Task: estimate the DFT-PBEsol result for ScGa2AlN4 [P-42m].
Answer: lowest optical phonon at the zone centre (negative if imaginary) 181.5 cm⁻¹, mean electronic relative permittivity 6.008, long-wavelength refractive index (mean over directions) 2.451 and birefringence (extraordinary less ordinary index) -0.022

Q: What does DFT-HSE06 give for Sn2Zn2S3Se [P3m1]?
A: The volume is 27.7 Å³ per atom.

Task: estimate the DFT-r2SCAN result for AgBaP [P$\bar{6}$m2] (under uniaxial strain of -4.5% in the [0001] direction).
Answer: theoretical band gap 0.36 eV

Task: estimate the BLYP result for scheelite LuNbO4 [I41/a].
Answer: formation energy -3.32 eV per atom

Q: What does r2SCAN+SOC give for Rb2NbCl6 [Fm-3m]?
A: The formation energy is -1.91 eV per atom.
In the lab, it shows a formation enthalpy of -1619 kJ/mol.

Task: estimate the PET-MAD-S 1.6+D3(BJ) (machine-learned potential) result for Ga$_2$InP$_3$ [P3m1] ((0001) in-plane biaxial strain of -1.6%).
Answer: volume 21.2 Å³ per atom

Task: estimate the WC result for Sn2Se [P63/mmc].
Answer: volume 25.6 Å³ per atom

Q: What does DFT-HSE06 give for Ag$_2$Au$_2$CuSn [R3m] (remark: doubtful: this method may have relaxed the cell to another structure than the given one)?
A: The density of states within about 0.2 eV of the Fermi level is 0.300 states/eV per atom.